potassium hexafluoroantimonate in R3̄ was studied in N12, where its elastic constant C33 equals 21.08 GPa, its elastic constant C44 equals 6.46 GPa, its VRH Poisson's ratio equals 0.299, its longitudinal sound speed in the polycrystalline material equals 2.259 km/s, its transverse acoustic velocity v_T in polycrystalline form equals 1.210 km/s and its θ_D^el equals 160.5 K. HgCd₃Se₂Te₂ in P3m1 was studied in r2SCAN, where its compression modulus equals 45 GPa.